Simulation summary

| formula | space group | method | plasma frequency ω_p [eV] | RMS Fermi velocity [×10⁵ m/s] | ρ_0 × λ [×10⁻¹⁶ Ω m²] | lowest plasma frequency ω_p [eV] | Drude plasma energy (maximum over directions) [eV] | resistivity × MFP along the best axis [×10⁻¹⁶ Ω m²] |
|---|---|---|---|---|---|---|---|---|
| Mo1 Pt1 Rh1 Ta1 | No. 47 | DFT-r2SCAN | 6.21 | 7.22 | 9.48 | 5.97 | 6.46 | 8.82 |
| Sc6Rh5Au | Cmmm | DFT-r2SCAN | 4.85 | 5.42 | 12.2 | 4.33 | 5.19 | 11.0 |
| TiPd4Pt | C2/m | DFT-r2SCAN | 4.58 | 4.41 | 11.4 | 4.27 | 4.78 | 10.6 |
| P2 Pd4 Sb1 Sr1 | No. 123 | DFT-r2SCAN | 4.81 | 6.12 | 13.3 | 4.44 | 4.98 | 12.6 |
| In1 Ni5 Se1 | No. 123 | DFT-r2SCAN | 2.99 | 2.72 | 16.5 | 2.93 | 3.12 | 16.4 |
| Mo1 Nb4 Ru1 | No. 123 | DFT-r2SCAN | 5.62 | 6.47 | 11.4 | 4.45 | 6.13 | 9.59 |
| Ga1 Mg2 Si1 | No. 11 | DFT-r2SCAN | 4.98 | 9.98 | 20.4 | 3.97 | 5.81 | 16.2 |
| Ca2PdGa2 | C2/m | DFT-r2SCAN | 3.26 | 4.04 | 20.0 | 2.04 | 3.72 | 15.5 |
| Al6 Pd1 Ru5 | No. 71 | DFT-r2SCAN | 4.96 | 4.42 | 10.6 | 4.32 | 5.39 | 9.62 |
| As1 Rh1 Y1 | No. 11 | DFT-r2SCAN | 2.46 | 2.72 | 23.7 | 1.38 | 3.70 | 11.2 |
| Au1 B1 Hf1 | No. 63 | DFT-r2SCAN | 4.40 | 6.90 | 18.3 | 2.21 | 5.44 | 11.7 |
| Ge2 Mg4 Pd1 Rh1 | No. 187 | DFT-r2SCAN | 4.77 | 9.46 | 20.7 | 0.89 | 5.81 | 14.0 |
| In1 Nb2 Pd1 | No. 51 | DFT-r2SCAN | 4.76 | 5.58 | 13.3 | 3.41 | 5.43 | 9.64 |
| Co3 Ir1 La8 | No. 8 | DFT-r2SCAN | 2.14 | 2.91 | 33.1 | 1.66 | 2.49 | 25.7 |
| B4 Mo2 Ta1 | No. 71 | DFT-r2SCAN | 5.93 | 6.31 | 9.46 | 5.42 | 6.23 | 8.59 |
| Co3 Cr1 | No. 59 | DFT-r2SCAN | 4.14 | 3.18 | 10.3 | 3.60 | 4.60 | 8.94 |